Calculated properties

Calculations on NbN (space group Fm-3m) with PET-OMAD-S (machine-learned potential) yield a relative energy E_rel vs. the WC-type polymorph of 167.6 meV atom⁻¹. Calculations on MoP (space group Fm-3m, #225) with LDA (VWN) (remark: doubtful: it includes the strain energy of another functional's geometry) yield a relative energy E_rel vs. the WC-type polymorph of 706.8 meV atom⁻¹. Calculations on VN (space group P-62m, #189) with PET-OMat-S (machine-learned potential) yield a relative energy E_rel vs. the WC-type polymorph of 224.6 meV atom⁻¹. Calculations on WP (space group F-43m, #216) with PET-OMat-S (machine-learned potential) yield a relative energy E_rel vs. the WC-type polymorph of 978.4 meV atom⁻¹.